First-principles data

Q: What does r2SCAN+rVV10 give for tetragonal SrTiO3(001) with SrO termination, initially bare, after exchange of 0.8 O/nm², each for 2 F (A = 1.21 nm² per surface cell) (remark: from a provisional projection)?
A: The mean ICOHP in the starting surface of the strontium–oxygen back bonds that remain intact, surface Sr subsequently bonded to 1 added F is -0.62 eV and the final-state average ICOHP of the unbroken back bonds to O of surface Sr atoms having 1 added F neighbours is -0.60 eV.

Task: estimate the r2SCAN+rVV10 result for initially bare rutile SnO2(110), after replacing 7.0 O per nm² by S (A = 1.29 nm² per surface cell) (remark: from a provisional projection; sensitive to the slab's thickness).
Answer: mean ICOHP in the starting surface of the tin–oxygen back bonds that remain intact, surface Sn subsequently bonded to 2 added S -4.45 eV and final-state average ICOHP of the unbroken back bonds to O of surface Sn atoms having 2 added S neighbours -4.23 eV